trigonal ScTc2O8Cl in P-3m1, no. 164 | r2SCAN meta-GGA | average Bader volume of Sc 9.1 Å3 | average Bader volume of Tc 11.2 Å3 | average Bader volume of O 16.6 Å3 | average Bader volume of Cl 28.2 Å3
tetragonal Ti2RuIn in P4/mmm, no. 123 | r2SCAN meta-GGA | Re εr at 633 nm wavelength 2.5 | imaginary dielectric function ε2(633 nm) 35